{"formula": "Cs2SiO2(OH)2", "sg": "C2/c, #15", "xc": "DFT-r2SCAN", "E_f [eV/atom]": -2.05}
{"formula": "Mg2NbN3", "sg": "C2/c, #15", "xc": "DFT-r2SCAN", "E_f [eV/atom]": -1.24}
{"formula": "Y2Ge3", "sg": "Immm, #71", "xc": "DFT-r2SCAN", "E_f [eV/atom]": -0.81}
{"formula": "AcGaO3", "sg": "R-3c, #167", "xc": "DFT-r2SCAN", "E_f [eV/atom]": -2.96}
{"formula": "Cs2S3 (dicesium trisulfide)", "sg": "Cmc21, #36", "xc": "DFT-r2SCAN", "E_f [eV/atom]": -0.99}
{"formula": "Ti4Cd3", "sg": "I4/mmm, #139", "xc": "DFT-r2SCAN", "E_f [eV/atom]": -0.08}
{"formula": "Sr2Pt3Si5", "sg": "Ibam", "xc": "DFT-r2SCAN", "E_f [eV/atom]": -0.85}
{"formula": "Zr2Ni2Sn", "sg": "P4/mbm, #127", "xc": "DFT-r2SCAN", "E_f [eV/atom]": -0.59}
{"formula": "NiAs-type scandium monotelluride", "sg": "P63/mmc, #194", "xc": "DFT-PBEsol", "E_f [eV/atom]": -1.23}
{"formula": "Na3AuO2", "sg": "P42/mnm, #136", "xc": "DFT-r2SCAN", "E_f [eV/atom]": -1.20}
{"formula": "In5As3S3", "sg": "Pmm2, #25", "xc": "r2SCAN+rVV10", "E_f [eV/atom]": -0.49}
{"formula": "Li5Ni2CoMn2O10", "sg": "P1, #1", "xc": "r2SCAN+U", "E_f [eV/atom]": -1.89}